DFT results

crystal	system	method	remark	result
non-crystalline SiO2 carrying 4.1 Si-CH3 moieties per nm²	etch step (*O)3Si(CH3) + HCl(g) → (*O)3SiCl + CH4(g) (HCl replacing CH3), Si site with initial Si-O bond lengths of 1.61, 1.64 and 1.66 Å and Si-C of 1.84 Å, cleavage of the 1.84 Å bond, 1.45 nm² surface cell	r2SCAN+rVV10	may include the release of crowding strain; one patch of a glass that a learned potential made; one site of one small amorphous model	zero-point correction ΔE_ZPE to the energy of reaction from isolated reactants to isolated products 0.07 eV
Si(100)-(2×1), with one H on each dimer atom	etch step (*Si)2Si(OH)2 + OH(g) → (*Si)Si(OH)3 + *Si• (OH• breaking the Si-Si back bond; once the site has reacted with 1 H2O), 1.18 nm² cell	r2SCAN+rVV10	-	change in zero-point energy from the separated reactants to the product 0.16 eV